| Crystal | Space group | Method | Result |
|---|---|---|---|
| enargite-type Cu<sub>3</sub>PS<sub>4</sub> | - | DFT (r2SCAN) | ρ 4.24 g/cm^3; decomposition energy ΔE<sub>d</sub> (compound minus competing phases) -64 meV atom⁻¹; cohesive energy per atom 3.73 eV per atom |
| Cu<sub>16</sub>Ga<sub>15</sub>MoSe<sub>24</sub>S<sub>8</sub> | P1 | DFT (r2SCAN) | ρ 5.33 g/cm^3; decomposition energy ΔE<sub>d</sub> (compound minus competing phases) 40 meV atom⁻¹; cohesive energy per atom 3.61 eV per atom |
| Mn<sub>2</sub>NiPtSb<sub>2</sub> | R3m | DFT (r2SCAN) | ρ 9.06 g/cm^3; decomposition energy ΔE<sub>d</sub> (compound minus competing phases) 11 meV atom⁻¹; cohesive energy per atom 4.12 eV per atom; total DOS at the Fermi energy 0.31 per eV per atom |
| cation-ordered wurtzite Zn<sub>3</sub>WN<sub>4</sub> | - | r²SCAN+rVV10 | ρ 7.48 g/cm^3; decomposition energy ΔE<sub>d</sub> (compound minus competing phases) -172 meV atom⁻¹; cohesive energy per atom 4.52 eV per atom |